First-principles data

Compound	Space group	Theory	Mean atomic volume [Å³ per atom]
Ag6TeSe2	C2/c	DFT-r2SCAN	22